DFT results

With PET-MAD-S 1.6+D3(BJ) (machine-learned potential), we obtain for Sb_Se (next to 2 Pt and 1 Sn) in SnPtS₂Se₂ (space group Pm) (1 of 8 replaced) a substitutional energy of 0.8 eV. With DFT-PBE, we obtain for the (11-20) surface of RhCo (space group P-6m2) (9.2 Å film) (remark: doubtful: it includes the strain energy of another functional's geometry) a surface formation energy of 2.5 J m-2. Calculations on P substituting for C in MgC2 (space group I4/mmm) (1 in 16) with DFT (LDA) yield a calculated width of the largest electronic gap close to EF of 0.911 eV and a calculated HOMO-LUMO gap of 0.000 eV. Calculations on Sc₂InGaO₆ (space group R3) with DFT (r2SCAN) (remark: doubtful) yield a directional harmonic mean hole mass ⟨1/mh*⟩⁻¹ of 1.470 mₑ. With PET-OMat-S (machine-learned potential), we obtain for Na₅LiC₆ (space group Imm2) a mean atomic volume of 17 A^3/atom. Calculations on a (112̄0)-oriented NaSnN surface (space group P6₃mc) (5.0-Å-thick slab) with DFT (LDA) yield a valence band maximum below the vacuum level of 3.9 eV. With DFT-PBE, we obtain for As substituting for S in Li5CuO2S (space group P4/mmm) (1 in 4) (remark: doubtful) a net μ_spin per cell of 0.333 μ_B and a largest atomic spin magnetic moment of 0.103 μ_B. Calculations on Oᵢ[0] in wurtzite cadmium monoxide (space group P6₃mc) (36-atom supercell at -1% equibiaxial strain parallel to (0001), Cd-rich growth conditions) with DFT-PBEsol yield an E_form of 3.4 eV. With r2SCAN+D4, we obtain for a free-standing 2D crystal of γ-gallium monoselenide (1 monolayer) an EA of 3.5 eV. Measurements on GaSe (phase not stated) find an electron affinity of 3.35 eV. With PET-OMat-S (machine-learned potential), we obtain for the (11-20) surface of GeSnC2 (space group R3m) (5.1 Å film) a surface formation energy of 0.7 J m-2. With DFT-PBEsol, we obtain for ordered Ta₀.₅Nb₁.₅O₅ (space group P1) a theoretical density of 6.129 g cm⁻³, an avg. NN distance rNN of 1.869 angstrom, an a of 4.881 angstrom, a lattice constant b of 5.542 angstrom, a unit cell dimension c of 6.845 angstrom and an average distance between Nb and its 6 nearest neighbours of 2.005 angstrom. Calculations on a (010)-oriented TaWMo₂Si₈ surface (space group Cmm2) (7.9-Å-thick slab) with r2SCAN+rVV10 yield a DOS near EF (about ±0.2 eV) of 0.383 states/eV per atom. With r2SCAN+D3(BJ), we obtain for a free-standing 2D crystal of SrBiS₂F (space group P4/nmm) (1 monolayer) a valence band maximum below the vacuum level of 5.3 eV. Calculations on V_Sc[0] (site 1 of 3) in YSc₃AlN₅ (space group Cm) (50-atom host supercell, chemical potentials taken from the elemental phases) with r2SCAN+D3(BJ) (remark: doubtful: it includes the strain energy of another functional's geometry) yield an E_form of 9.8 eV. Calculations on the (111) surface of antifluorite Li2Se (space group Fm-3m) (6.9 Å film) with DFT (r2SCAN) yield a surface formation energy of 0.3 J m-2. With DFT-PBE, we obtain for V_Cu[0] in Na₆AuCuO₄ (space group Cmmm) (48-atom host supercell, chemical potentials taken from the elemental phases) an E_form of 2.5 eV. Calculations on a (110)-oriented aluminium antimonide surface (8.7-Å-thick slab) with hybrid DFT (HSE06) yield an EA of 4.0 eV. When it is measured, the electron affinity is 3.65 eV (single crystal, (110) face, photoelectric threshold minus gap). Calculations on Ir_Pa[0] in PaIr₃ (space group P4/mmm) (+2.4% biaxial strain in the (001) plane, 32-atom supercell) with AM05 yield a DOS near EF (about ±0.4 eV) of 0.759 states/eV per atom. Calculations on a (110)-oriented Al₂MnCu surface (space group P4/mmm) (6.0-Å-thick slab) with PET-OMat-S (machine-learned potential) yield a surface formation energy of 1.5 J m-2. Calculations on ordered Cs₀.₅K₁.₅S₃ (space group Cm) with PET-OMAD-S+D3(BJ) (machine-learned potential) yield a θD from elastic constants of 227.6 K. With HSE06@PBE, we obtain for a sheet of InS (space group P63/mmc) (2 layers) an EA of 4.4 eV. With DFT-PBE, we obtain for Mg_Pt[0] in Li₂Mg₄PtNi (space group R3̄m) (supercell size: 32 atoms) a DOS near EF (about ±0.4 eV) of 0.409 states/eV per atom. With DFT (r2SCAN), we obtain for a (112̄0)-oriented ordered Cd₀.₅Hg₀.₅Te surface (space group P3m1) (9.2-Å-thick slab) a surface formation energy of 0.2 J m-2. Calculations on a sheet of beta-GaS (space group P63/mmc) (2 layers) with PBE+D3(BJ) yield an energy of cleavage of 0.3 J m-2.